| formula | system | theory | remark | result |
|---|---|---|---|---|
| a-InGaZnO<sub>4</sub> with 6.9 OH/nm² | reaction O-InCl2* + H2O → O-InCl(OH)* + HCl (co-reactant's ligand exchange; following O-H* + InCl3 → O-InCl2* + HCl; the grafted In is bonded to three O of the surface), in-plane supercell area 1.16 nm² | ωB97M-V//r2SCAN+rVV10 | r2SCAN+rVV10 missed its lab check on barriers; a higher saddle may lie on the way; a lower path may exist; no saddle was found; one patch of a glass that a learned potential made | surface reaction barrier from the adsorbed reactant, E<sub>act</sub> 1.65 eV |
| NH<sub>2</sub>/NH-terminated β-Si<sub>3</sub>N<sub>4</sub>(0001) (6.0 and 6.0 nm⁻², respectively) | etch step (*N)2(*NH)SiF + MeOH(g) → (*N)2SiF(OCH3)···*NH2 (MeOH adding across the Si-N back bond (to *NH)), 1.50 nm² slab cell | rev-vdW-DF2//r2SCAN+rVV10 | r2SCAN+rVV10 missed its lab check on barriers | forward activation barrier starting from the adsorbed reactant 1.84 eV; TS energy relative to separated reactants 1.39 eV; E<sub>b</sub>,rev 0.74 eV |